alpha-quartz SiO2 in P3221, Al on Si's site next to N on O's site, charge +1, spin 1/2, about C1 symmetry, nucleus: O with 1 Si at 1.59 Å and 1 Al at 1.69 Å, 2.61 Å from the atom with the most spin by DD-PBE0 on HSE06 geometries → ¹⁷O Fermi contact term -9.83 MHz, anisotropic part b of the ¹⁷O hyperfine interaction (A∥ = a_iso + 2b) -1.95 MHz, e²qQ/h for ¹⁷O -3.13 MHz, atomic spin population (Voronoi partitioning) 0.011 electrons
3C-silicon carbide in F-43m, no. 216, Mn substituting for Si by r2SCAN → manganese Bader net charge at a total defect charge of +1 1.28 e, manganese Bader net charge at a total defect charge of 0 1.28 e, manganese Bader net charge at a total defect charge of -1 1.23 e
gallium zinc oxide (amorphous, 1 Ga per 2 Zn), Zn atom (neighbours O at 1.96, 1.96, 2.06 and 2.07 Å; nearest metal Zn at 2.88 Å; 4.1 Å from the defect) at an O vacancy (charge +1; the missing O was bonded to 1 Ga and 3 Zn; nearest metals Ga at 1.9 Å, Zn at 2.2 Å, Zn at 2.3 Å, Zn at 2.5 Å and Zn at 3.5 Å) by LAK on r2SCAN geometries (remark: a learned potential made the glass; it may ionize in a larger cell; this form is never the stable one in HSE06) → site-projected s spin magnetisation (PAW sphere) 0.003 electrons, l = 1 projected spin population in the atom's PAW augmentation sphere 0.001 electrons, d-orbital spin population in the atom's PAW sphere 0.001 electrons
ZnInGaO4 (indium gallium zinc oxide) in R3m, no. 160, Na substituting for In, ordered host, 1×10²⁰ defects per cm³ in charge state -2, excluding free-carrier scattering by PBEsol (partly with r2SCAN force constants) + T-matrix and Boltzmann transport (remark: the same calculation in r2SCAN missed its lab check on dopants that give free carriers; the change in the bonds probably reaches beyond the atoms calculated; the real, disordered material conducts heat much less well) → mean phonon-defect scattering rate at 0.5 THz (mass perturbation only) 0.010 ns⁻¹, mean phonon-defect scattering rate at 1 THz (mass perturbation only) 0.15 ns⁻¹, mean phonon-defect scattering rate at 1.5 THz (mass perturbation only) 0.78 ns⁻¹, mean phonon-defect scattering rate at 2 THz (mass perturbation only) 1.6 ns⁻¹, mean phonon-defect scattering rate at 3 THz (mass perturbation only) 11 ns⁻¹, mean phonon-defect scattering rate at 4 THz (mass perturbation only) 26 ns⁻¹
CO2* → CO* + O* on Ir(111) precovered with 3.9 CH/nm², simulation cell of 1.03 nm² in the surface plane by optB88-vdW//rev-vdW-DF2 (remark: the same calculation in rev-vdW-DF2 missed its lab check on clean surfaces' barriers) → barrier height from the adsorbed reactant to the transition state 0.83 eV, Ea,rev (from separately adsorbed products) 1.10 eV, apparent activation barrier, referenced to the gas-phase reactant 0.54 eV, transition-state energy relative to that on the clean surface, both referenced to the gas phase 0.22 eV
Ge(100)-(2×1), with one OH and one H on each dimer, and every OH on the same side of the row, band of the torsion of OH bonded to Ge (the lower in wavenumber of 2 such; one mode per cell) at the reacting site after the step O-H* + Hf(NEtMe)4 → O-Hf(NEtMe)3* + HNEtMe, 1.3 nm² cell by PBEsol (remark: the product may have lower forms) → harmonic wavenumber 353 cm⁻¹
polar o-HfO2 co-doped with cation-site Y (3.12%) and anion-site F (1.56%), 0 GPa, Hf31YO63F quasirandom supercell, single configuration by r2SCAN+rVV10 (remark: not checked against measurements) → unit-cell parameter a 5.239 Å, unit-cell edge b 5.029 Å, unit-cell dimension along the c axis 5.057 Å
RuSb in Pnma, no. 62 by r2SCAN + SOC (remark: not checked against measurements) → total Fermi surface area, summed over both spins 24.1 Å⁻², mean Fermi velocity vF 3.50 ×10⁵ m/s, DOS at EF 0.995 states/(eV atom)
the gas-phase oxidative addition Ir(acac) + H2O → IrH(acac)(OH), acac: acetylacetonate by r2SCAN-D4//ωB97X-D3(BJ) (remark: the same calculation in ωB97M-V missed its lab check on activation energies) → activation enthalpy ΔH‡ at 298 K for the singlet pathway from isolated reactants -80.0 kJ mol⁻¹
gas-phase silylation reaction TaF5 + Si2H6 → Ta(SiH3)F4 + SiH3F by transition-state theory with Eckart tunneling on CCSD(T)//ωB97X-D3(BJ) (remark: not checked against measurements; its basis overbinds saddles with such heavy atoms, so the barrier is probably too low) → log10 of the bimolecular rate constant in cm³/(molecule·s) at 100 °C (high-pressure limit) -30.3, log10 of the bimolecular rate constant in cm³/(molecule·s) at 200 °C (high-pressure limit) -27.0, log10 of the bimolecular rate constant in cm³/(molecule·s) at 300 °C (high-pressure limit) -24.8, log10 of the bimolecular rate constant in cm³/(molecule·s) at 400 °C (high-pressure limit) -23.2
Ta2AlC in P63/mmc, no. 194, Cu substituting for Al by r2SCAN (remark: not checked against measurements) → E_sol(Cu), μ_Cu = E_bulk(Cu), μ_Al = E_bulk(Al) 0.98 eV
As substituting for Si at the (112)[1-10] symmetric tilt grain boundary in C11b WSi2, one solute atom per 0.82 nm² by RPBE (remark: not checked against measurements) → Rice-Wang change in cleavage work per impurity atom (negative when embrittling), impurity at its minimum-energy site on either cleaved surface -1.15 eV
otherwise hydrogen-covered silicon (110) face, band of the bend of SiH bonded to three Si (4 modes per cell) at the reacting site before the step AsH3(g) → AsH2* + H* (at two bonded surface atoms (bare Si and bare Si)), lateral cell size 1.3 nm² by rev-vdW-DF2 (remark: not checked against measurements) → IR intensity per cell with the field normal to the surface 2.2 km/mol
Ga vacancy near the pseudomorphic Al0.5Ga0.5N/GaN(0001) interface, interface 2: N-polar GaN(000-1) in contact with Al0.5Ga0.5N, site 6.0 Å into Al0.5Ga0.5N with 4 N neighbours by TASK (remark: one site in one model; a nearby site is lower; a lower state of another sort isn't counted; the same calculation in HSE06 missed its lab check) → effective correlation energy U (negative for negative-U behavior), charge state -2 0.36 eV
a-Al2O3 with a surface OH coverage of 7.2 per nm², inhibitor layer of pyridine (bound by pyridine → pyridine*), lateral cell area: 1.11 nm² by optB88-vdW//r2SCAN+rVV10 (remark: r2SCAN+rVV10 missed its lab check on layers' densities and losses; one more molecule would fit; one patch of a glass that a learned potential made; the slab has a lower form) → saturation coverage θ_sat (filled until no sites remain or further molecules gain over 0.5 eV less than the first) 0.9 molecules per nm²
amorphous phase of In-Ga-Zn-O with 4:2:3 cation stoichiometry, O atom (bonded to 1 In and 2 Zn; 3.94 Å from the defect) at an O vacancy (charge 0; the missing O was bonded to 2 In and 2 Zn; nearest metals In at 1.7 Å, In at 2.2 Å, Zn at 2.2 Å, Zn at 2.6 Å and In at 3.4 Å) by HSE06 on r2SCAN geometries (remark: such values missed their lab check; a learned potential made the glass) → ¹⁷O quadrupole coupling constant (C_Q) 5.24 MHz
TiSi2 (titanium disilicide) in Fddd, no. 70, Fe interstitial defect by r2SCAN (remark: not checked against measurements) → solution energy of Fe relative to bulk Fe 1.74 eV
aqueous conversion of [MoCl2(OH)3(H2O)]⁻ (distorted octahedral, triplet) to [MoCl2(OH)3]⁻ (trigonal bipyramidal, triplet), stoichiometry completed with H₂O(l) by LC-ωPBE-D3(BJ)/SMD//B3LYP-D4 with no outer waters (remark: not checked against measurements) → standard Gibbs free energy change at 25 °C -11.9 kJ mol⁻¹
indium zinc oxide (amorphous, 1 In per 2 Zn), O atom (neighbours Zn at 1.89 Å (which has 4 O), Zn at 1.89 Å (4 O), In at 2.03 Å (5 O); 2.69 Å from the defect) at an O vacancy holding one H (charge +1; as H on metal; the missing O was bonded to 1 In and 3 Zn; nearest metals Zn at 1.6 Å, Zn at 2.3 Å, In at 2.3 Å, Zn at 2.9 Å and Zn at 3.6 Å) by r2SCAN ΔSCF (remark: not checked against measurements; a learned potential made the glass; includes a lasting rearrangement of the glass; without the cell's charged background, about 0.2 eV higher per unit of positive charge) → XPS chemical shift ΔEb of the O 1s level relative to its mean in the defect-free film -0.16 eV
gas-phase dissociation Fe(C4H6)(CO)3 → Fe(CO)3 + 1,3-C4H6, ligand: butadiene by B2GP-PLYP-D3(BJ)//ωB97X-D3(BJ) (remark: not checked against measurements; the double hybrid and the other functionals disagree; spin-contaminated) → BDE at 0 K 3.58 eV
pair of neutral Rb and Pb atoms in vacuum, lowest electronic state found, unrestricted calculation by scalar-relativistic r2SCAN → twice the total spin projection (2S_z) at 2.4 Å 3, twice the total spin projection (2S_z) at 2.6 Å 3, twice the total spin projection (2S_z) at 2.8 Å 3
C (carbon) in Fd-3m, no. 227, boron replacing carbon at the Frank partial dislocation bordering an inserted extra plane, Burgers vector 1/3⟨111⟩, line along ⟨110⟩, fault plane (111), core structure: 5/7 ring, with every atom fourfold, one defect per 10.1 Å of line by HSE06 on r2SCAN geometries (remark: the same calculation in r2SCAN missed its lab check in Si) → defect–dislocation interaction energy, attraction counted as positive, Fermi energy 0.15 eV above the valence band edge 2.10 eV, defect–dislocation interaction energy, attraction counted as positive, Fermi energy 4.24 eV above the valence band edge 1.12 eV
polar orthorhombic (Pca21) HfO2 with Al on 12.5% of the cation sites and Nb on 12.5% of the cation sites, stress-free, one quasi-random Hf24Al4Nb4O64 cell, uniform polarization reversal through the tetragonal structure by LDA (remark: not checked against measurements; the tetragonal structure is distorted) → polarization switching barrier 33.2 meV per formula unit, total energy change on polarization reversal with the dopant configuration frozen -8.4 meV per formula unit, spontaneous polarisation along c, taken as half the switched charge 48.4 μC/cm2
ZrCo2Si2 in I4/mmm by r2SCAN + Boltzmann transport (remark: this method missed its lab check) → a-axis phonon-limited resistivity at 673 K 44.2 micro-ohm cm, phonon-limited electrical resistivity along c at 673 K 18.6 micro-ohm cm, phonon-limited electrical resistivity at 673 K, averaged over directions 30.3 micro-ohm cm
amorphous Si3N4 with 4.3×10¹⁴ cm⁻² NH2 and 4.3×10¹⁴ cm⁻² NH, reaction [C5H7O2]* + HfCp2Me2 → Me* + [C5H7O2]Hf(C5H5)2Me (HfCp2Me2 = bis(cyclopentadienyl)dimethylhafnium) at a full inhibitor layer of acetylacetone (enol) (bound by Hacac + NH2* → C5H7O2* + NH3; 3.4 per nm²), less one molecule per cell,, lateral cell area: 1.16 nm² by r2SCAN+rVV10 (remark: not checked against measurements; from a constrained structure, not a true saddle; its edge-sharing tetrahedra may be unusually reactive; one patch of a glass that a learned potential made; the slab has a lower form) → ΔETS (vs. separated reactants) 3.65 eV, activation energy from the adsorbed state 4.46 eV
N on O's site in amorphous In-Ga-Zn oxide (In:Ga:Zn = 3:1:2), at an O site originally bonded to In at 2.10 Å, In at 2.18 Å, In at 2.21 Å, In at 2.27 Å, Fermi level at the conduction band minimum, against ½N2 and ½O2 by HSE06 (relaxed in HSE06) (remark: a learned potential made the glass; not checked against measurements, and a related check on crystals missed; one site in one model) → formation energy of the defect in the 0 charge state 4.87 eV, formation energy of the defect in the -1 charge state 4.04 eV
a-HfO2 with a surface OH coverage of 6.7 per nm², reaction O-H* + HfI4 → O-HfI3* + HI at a full inhibitor layer of butylphosphonic acid (bound by BuPO3H2 + OH* → PC4H10O3* + H2O; 3.3 per nm²), lateral cell area: 1.19 nm² by HSE06-D3(BJ)//r2SCAN+rVV10 (remark: not checked against measurements; from a constrained structure, not a true saddle; one patch of a glass that a learned potential made; the true top may be higher) → ΔETS (vs. separated reactants) 0.11 eV, activation energy from the adsorbed state 0.96 eV, transition-state destabilization by the inhibitor (positive if raised), inhibited minus uninhibited surface at their respective best sites 2.72 eV
wurtzite AlN with Lu on 4.17% of the cation sites, stress-free, one quasi-random Al46Lu2N48 cell, uniform polarization reversal through the layered hexagonal structure by r2SCAN+rVV10 (remark: this method missed its lab check; real films switch at far lower fields) → Ec (intrinsic, max. path slope, forward) 29.9 MV/cm, ideal coercive field from the steepest point of the switching energy profile, backward 30.0 MV/cm
RhSe2 in Pnma, r2SCAN structure, axes b < c < a by r2SCAN + SOC + Boltzmann transport with a constant mean free path (remark: the same calculation in r2SCAN missed its lab check; it has a gap, or nearly one, in some functional, so may be no metal) → ordinary RH at 295 K (H ∥ a, low-field limit, negative if electron-like) -8.31 ×10⁻¹⁰ m³/C, 295 K ordinary Hall coeff. (low field, B along b, − for electrons, + for holes) -56.8 ×10⁻¹⁰ m³/C, ordinary Hall coefficient R0 in the low-field limit (T = 295 K, H ∥ c, negative for electrons) -24.2 ×10⁻¹⁰ m³/C, directionally averaged low-field Hall coefficient R0 at T = 295 K -29.8 ×10⁻¹⁰ m³/C
indium zinc oxide (amorphous, 1 In per 3 Zn), O atom (bonded to 2 In and 2 Zn; 2.11 Å from the defect) at an O vacancy holding two H (charge +2; as one H on metal and a hydroxyl; the missing O was bonded to 1 In and 3 Zn; nearest metals Zn at 2.0 Å, Zn at 2.3 Å, Zn at 2.4 Å, In at 2.4 Å and Zn at 3.2 Å) by r2SCAN (remark: such values missed their lab check; a learned potential made the glass) → ¹⁷O quadrupole coupling constant (C_Q) -1.21 MHz, quadrupole asymmetry parameter η 0.88
the gas-phase abstraction MoF6 + H → MoF5 + HF by ωB97X-D3(BJ) → ΔSr(T = 298 K, P = 1 bar) 72.6 J/(mol K), ZPE contribution to the enthalpy of reaction 15.2 kJ mol⁻¹
reaction SiC* → C* + Si* on Al-terminated γ-TiAl(110) by rev-vdW-DF2 → stretched C-Si bond length in the TS geometry (bond breaking) 2.95 Å, modulus of the imaginary harmonic frequency of the transition structure on a rigid slab 81 cm⁻¹, net atomic Bader charges summed over the adsorbate in the transition state -3.42 e, ZPE(TS) − ZPE(reactant state) -0.02 eV